DFT results

1. PbHfSi2O7 (C2): DFT-r2SCAN hole effective mass along a direction 22° from [101] 1.3 m0, hole effective mass along b 2.0 m0, hole effective mass along [10−1] 15 m0
2. K3AlSb2 (Ibam): r2SCAN + SOC spin-splitting energy ΔE (VB) 0.00 meV, VB spin-splitting coefficient α 0.00 eV Å, magnitude of the conduction-band spin splitting 0.00 meV, conduction-band spin-splitting constant α 0.00 eV Å